Calculated properties

When AlN (P63mc) (wurtzite structure, under a constant hydrostatic pressure of 8 GPa, in tension along [0001], other stresses relaxed, stress and strain counted from the hydrostatic state) is calculated with r2SCAN, the distance between the Al-N neighbours that the load stretches most (at 0% tensile strain) is 1.877 Å, the distance between the Al-N neighbours that the load stretches most (at 1% tensile strain) is 1.884 Å, the distance between the Al-N neighbours that the load stretches most (at 2.5% tensile strain) is 1.897 Å, the distance between the Al-N neighbours that the load stretches most (at 5% tensile strain) is 1.922 Å, the distance between the Al-N neighbours that the load stretches most (at 7.5% tensile strain) is 1.955 Å and the distance between the Al-N neighbours that the load stretches most (at 10% tensile strain) is 1.993 Å.